First-principles data

In2CN (space group P4/mmm), on the lattice of Zr2CN by PBE → density of states within about 0.2 eV of the Fermi level 0.426 states/eV per atom, mean Fermi velocity 5.391 10⁵ m/s